DFT results

We ran r2SCAN+rVV10 on a gain peak (mostly the O-H stretch of weakly hydrogen-bonded OH bonded to three Mg) in the infrared difference spectrum (after less before, reacting groups only, field normal to the surface, 20 cm-1 line width) of the step O-H* + MoO2Cl2 → O-MoO2Cl* + HCl on hydroxylated MgO(111), with 13.1 bridging OH per nm² (in-plane cell area of 0.9 nm²) (remark: such values missed their lab check in r2SCAN+rVV10; the product may have lower forms) and found that its ν̃_harm is 3782 1/cm.
We ran RPBE at r2SCAN's lattice on C on O's site next to C on O's site in HfZrO4 (space group Pc) (polar orthorhombic phase, Hf and Zr in alternate (001) planes, charge -2, at a 4-fold site of O and a 3-fold site of O, C1 symmetry, local vibrational mode: the highest of 2, mainly a stretch of C-C) (remark: its lab check passed, but had no case like this) and found that its ν_harm is 1009 1/cm.